Simulation summary

r2SCAN with HSE06 band edges predicts that a substitutional aluminum impurity at the zinc site in ZnZrNb₂O₈ (space group P2) (remark: further charges may be stable) has a number of unpaired spins in charge state +1 of 0.00 and a number of unpaired spins in charge state 0 of 1.
DFT-r2SCAN predicts that the (011) surface of Ho₂Cu(SO₄)₂(TeO₃)₂ (space group P1̄) (terminated by half a plane of O over half a plane of S₂O₂, O, half a plane of O and Ho, from the bulk band edges) (remark: 4f levels left out) has an electron affinity χ of 6.99 eV.